Computed values

crystal; space group; system; theory; result
strontium nitride fluoride (Sr₂NF); R3̄m; temperature: 300 K; r2SCAN; "lattice contribution to the thermal conductivity 2.5 W m⁻¹ K⁻¹; monoisotopic lattice thermal conductivity 2.5 W m⁻¹ K⁻¹; phonon thermal conductivity for a grain size of 100 nm 2.2 W m⁻¹ K⁻¹; phonon thermal diffusivity 1.2 mm²/s; isochoric heat capacity Cv 2.01 MJ/(m³ K); mode-heat-capacity-weighted average anharmonic linewidth as a percentage of frequency 5.7"
germanium diiodide (GeI₂); R3̄m; -; r2SCAN+rVV10 and r2SCAN; "electron Fröhlich parameter α_e 1.82; polaronic binding energy of a conduction electron 32 meV; polaron effective mass m*_p (electron) 0.48 mₑ; hole Fröhlich coupling constant 3.42; hole-polaron binding energy E_b 64 meV; average longitudinal optical (LO) phonon energy 18 meV"
NiCuAuZn; Pmmm; -; PBEsol + SOC; "ħω_p 5.0 eV; root mean square electron velocity on the Fermi surface 0.71 ×10⁶ m/s; ħω_ln 14 meV; Allen–Dynes root-mean-square phonon frequency ω_2 17 meV; λ⟨ω²⟩ 36 meV²; λ-weighted median phonon energy 14 meV"
orthorhombic terbium manganite; -; -; r2SCAN+U; "phonon free energy at 50 K 62 meV/atom; phonon free energy at 100 K 61 meV/atom; phonon free energy at 200 K 51 meV/atom; phonon free energy at 298 K 35 meV/atom; phonon free energy at 600 K -54 meV/atom; phonon free energy at 1000 K -227 meV/atom"